Computed values

The reaction [C2H3O2]* + HfCp2Cl2 → Cl* + [C2H3O2]Hf(C5H5)2Cl (HfCp2Cl2 = dichlorobis(cyclopentadienyl)hafnium) at a full inhibitor layer of acetic acid (bound by AcOH + OH* → C2H3O2* + H2O; 3.4 per nm²), less one molecule per cell, on a-SiO₂ with an OH site density of 4.1 sites/nm² (lateral cell area: 1.45 nm²) was studied in HSE06-D3(BJ)//r2SCAN+rVV10 (remark: not checked against measurements; one patch of a glass that a learned potential made; the slab has a lower form), where its energy of the transition state with respect to the separated reactants equals 1.46 eV, its reaction barrier from the adsorbed state equals 2.55 eV, its reaction energy to the adsorbed products, relative to the separated reactants equals -0.28 eV and its ΔEr for non-interacting reactants going to non-interacting products equals 0.50 eV.
Within rev-vdW-DF2//r2SCAN+rVV10, the reaction Ru(EtCp)2 → C14H17Ru* + H* (by C-H scission; Ru(EtCp)2 = bis(ethylcyclopentadienyl)ruthenium) at a full inhibitor layer of C6H6 (bound by C6H6 → C6H6*; 2.5 per nm²) on bare Ru(0001) (1.57 nm² cell) (remark: not checked against measurements; includes a rearrangement of the surface; the inhibitors move aside, over an unknown barrier) is found to have an energy of the transition state with respect to the separated reactants of 1.16 eV, a reaction barrier from the adsorbed state of 1.85 eV, a transition-state energy difference between the inhibited and uninhibited surfaces (inhibited − uninhibited, each at its best site) of 2.99 eV and a reaction energy to the adsorbed products, relative to the separated reactants of 0.46 eV.
The reaction GaCl3 → GaCl2* + Cl* at a full inhibitor layer of aniline (bound by aniline → C6H6N* + ½ H2; 2.6 per nm²) on bare Mo(110) slab (lateral cell area: 1.54 nm²) was studied in optB88-vdW//r2SCAN+rVV10 (remark: not checked against measurements; from a constrained structure, not a true saddle; the inhibitors move aside, over an unknown barrier), where its energy of the transition state with respect to the separated reactants equals -1.05 eV and its reaction barrier from the adsorbed state equals 0.42 eV.
The reaction [C6H13S]* + Mo(CO)6 → [C6H13S]Mo(CO)5* + CO at a full inhibitor layer of hexanethiol (bound by HexSH + OH* → C6H13S* + H2O; 4.5 per nm²) on a-Al₂O₃ with an OH site density of 7.2 sites/nm² (lateral cell area: 1.11 nm²) was studied in rev-vdW-DF2//r2SCAN+rVV10 (remark: not checked against measurements; from a constrained structure, not a true saddle; one patch of a glass that a learned potential made; the slab has a lower form), where its energy of the transition state with respect to the separated reactants equals 2.69 eV and its reaction barrier from the adsorbed state equals 3.06 eV.
Within rev-vdW-DF2 on r2SCAN+rVV10 geometries, the reaction Ta-O + HF → Ta-F + H-O of one molecule with one Ta-O bond in amorphous Ta2O5 (at one 2.01 Å bond picked for a low transition state, with the attacked Ta bonded to 5 O, and the leaving O to 3 Ta at angles of 100° and 141° to the bond) (remark: barely checked against measurements; a learned potential made the glass; probably about 0.2 eV too low, to judge by coupled cluster on molecules; the search is unsure in glasses with a metal; the attacked bond doesn't fully break) is found to have an ETS (vs. free gas + empty glass) of -0.09 eV and an activation energy relative to the molecule's lowest-energy state next to the bond of 0.44 eV.
Within HSE06-D3(BJ)//r2SCAN+rVV10, the reaction O-[C5H13O2Si]* + MoO2Cl2 → O-MoO2Cl* + [C5H13O2Si]Cl* at a full inhibitor layer of trimethoxy(propyl)silane (bound by Si(nPr)(OMe)3 + H* → SiC5H13O2* + CH4O; 2.3 per nm²), less one molecule per cell, on hydroxylated monoclinic ZrO₂(1̄11) with 4.5 bridging OH nm⁻² (lateral cell area: 1.33 nm²) (remark: not checked against measurements) is found to have an energy of the transition state with respect to the separated reactants of -0.42 eV, a reaction barrier from the adsorbed state of 2.27 eV and a reaction energy to the adsorbed products, relative to the separated reactants of -1.61 eV.
The reaction Si-CH3 + H2 → Si-H + CH4 of one molecule with one Si-CH3 bond in organosilicate glass (SiCOH) with CH3/Si = 2/3 (Si₂₇C₁₈O₄₅H₅₄ model) (mean value for 3 representative bonds) was studied in rev-vdW-DF2 on r2SCAN+rVV10 geometries (remark: barely checked against measurements; the glass is a bond-switching model; probably about 0.2 eV too low, to judge by coupled cluster on molecules), where its ETS (vs. free gas + empty glass) equals 2.95 eV and its activation energy relative to the molecule's lowest-energy state next to the bond equals 3.05 eV.
The reaction [C5H7O2]* + Hf(OtBu)4 → OtBu* + [C5H7O2]Hf(OtBu)3 (Hf(OtBu)4 = tetrakis(tert-butoxo)hafnium) at a full inhibitor layer of acetylacetone (enol) (bound by Hacac + NH2* → C5H7O2* + NH3; 3.4 per nm²), less one molecule per cell, on amorphous Si3N4 with 4.3 NH2 and 4.3 NH per nm² (1.16 nm² cell) was studied in HSE06-D3(BJ)//r2SCAN+rVV10 (remark: not checked against measurements; from a constrained structure, not a true saddle; its edge-sharing tetrahedra may be unusually reactive; one patch of a glass that a learned potential made; the slab has a lower form), where its energy of the transition state with respect to the separated reactants equals 3.99 eV.
The reaction O-H* + AlCl3 → O-AlCl2* + HCl (first ligand exchange) on amorphous HfO2 with 6.7 OH per nm² (1.19 nm² cell) was studied in ωB97M-V//r2SCAN+rVV10 (remark: r2SCAN+rVV10 missed its lab check on barriers; a higher saddle may lie on the way; one patch of a glass that a learned potential made), where its ETS − E(separated reactants) equals -1.84 eV and its activation energy of the reverse reaction starting from an intermediate equals 0.58 eV.
The reaction [C4H9S]* + MoCl5 → Cl* + [C4H9S]MoCl4 at a full inhibitor layer of butanethiol (bound by BuSH → C4H9S* + ½ H2; 6.1 per nm²) on bare Cu(111) (1.48 nm² cell) was studied in rev-vdW-DF2//r2SCAN+rVV10 (remark: not checked against measurements; a higher saddle may lie on the way; an inhibitor lifts off the surface, over an unknown barrier; from a constrained structure, not a true saddle; includes a rearrangement of the surface; the top may be a constrained point on the way into the layer), where its energy of the transition state with respect to the separated reactants equals 1.55 eV.
Within optB88-vdW//r2SCAN+rVV10, the reaction Hf(NMe2)4 → C8H23HfN4* + H* (by C-H scission; Hf(NMe2)4 = tetrakis(dimethylamido)hafnium) at a full inhibitor layer of trimethoxy(propyl)silane (bound by Si(nPr)(OMe)3 → SiC6H15O3* + ½ H2; 1.8 per nm²), less one molecule per cell, on bare Pt(111) slab (lateral cell area: 1.67 nm²) (remark: not checked against measurements) is found to have an energy of the transition state with respect to the separated reactants of -2.15 eV, a reaction barrier from the adsorbed state of 0.95 eV, a transition-state energy difference between the inhibited and uninhibited surfaces (inhibited − uninhibited, each at its best site) of 0.76 eV and a reaction energy to the adsorbed products, relative to the separated reactants of -2.99 eV.
Within optB88-vdW//r2SCAN+rVV10, the reaction [CH2O]* + Mo(PhEt)2 → [CH2O]Mo(PhEt)* + PhEt (Mo(PhEt)2 = bis(ethylbenzene)molybdenum) at a full inhibitor layer of trimethoxy(propyl)silane (bound by Si(nPr)(OMe)3 → SiC5H13O2* + CH2O* + ½ H2; 2.0 per nm²) on bare W(110) slab (lateral cell area: 1.48 nm²) (remark: not checked against measurements; from a constrained structure, not a true saddle; the true top may be higher) is found to have an energy of the transition state with respect to the separated reactants of 1.28 eV and a reaction barrier from the adsorbed state of 2.36 eV.